At the DFT-r2SCAN level, the Σ5 (310)[001] symmetric tilt grain boundary in β-Sn (remark: not checked against measurements) shows a perfect-crystal cleavage energy for the planes of the boundary of 1.00 J m⁻².

According to DFT-r2SCAN, the diamond-cubic Si Σ3 (55-7)/(-1-13)[1-10] ATGB (remark: not checked against measurements) has a perfect-crystal cleavage energy for the planes of the boundary of 3.29 J m⁻².

According to DFT-r2SCAN, the Σ83 (992)[1-10] symmetric tilt grain boundary in bcc Ta (remark: not checked against measurements) has a perfect-crystal cleavage energy for the planes of the boundary of 5.48 J m⁻².

According to DFT-r2SCAN, hcp-Zr symmetric tilt GB, GB plane (11-24), tilt axis [1-100] (remark: not checked against measurements) has a perfect-crystal cleavage energy for the planes of the boundary of 3.88 J m⁻².

According to DFT-r2SCAN, the Σ27 (552)[1-10] symmetric tilt grain boundary in bcc Fe (remark: not checked against measurements) has a perfect-crystal cleavage energy for the planes of the boundary of 5.29 J m⁻².

According to DFT-r2SCAN, the Σ33 (441)[1-10] CSL symmetric tilt grain boundary in Ag (fcc) (remark: not checked against measurements) has a perfect-crystal cleavage energy for the planes of the boundary of 2.11 J m⁻².

According to DFT-r2SCAN, the Σ7 (111) twist grain boundary in diamond-cubic Ge (remark: not checked against measurements) has a perfect-crystal cleavage energy for the planes of the boundary of 2.60 J m⁻².

At the DFT-r2SCAN level, the (20-23) twin boundary in WC-type TaN (remark: not checked against measurements) shows a perfect-crystal cleavage energy for the planes of the boundary of 6.56 J m⁻².